Calculated properties

Calculations on a neutral Mg vacancy in wurtzite MgTe (P63mc) (36-atom cell) with PBE0 yield a calculated widest gap near the Fermi level of 2.482 eV, a calculated gap between filled and empty levels of 0.855 eV, a net spin moment of the cell of 2 μB and a largest spin moment on one atom of 0.298 μB. In experiments on undoped MgTe (β, wurtzite, P63mc), the band gap is 3.49 eV (direct).